Computed values

Compound  Space group  Functional  Formation energy [eV per atom]
Cl7 K3 Sr2  #139  r2SCAN+rVV10  -2.48